vacancy-compensated Eu-doped Hf0.5Zr0.5O2 (monoclinic, P21/c) with 18.8% Eu on cation sites and 4.69% vacancies on O sites, zero pressure, one Hf13Zr13Eu6O61 SQS by r2SCAN+rVV10 → effective coordination number around Eu 6.6, mean interatomic distance from Eu to its bonded neighbors 2.323 angstrom, effective coordination number around Hf 6.6, mean interatomic distance from Hf to its bonded neighbors 2.128 angstrom, effective coordination number around Zr 6.2, mean interatomic distance from Zr to its bonded neighbors 2.123 angstrom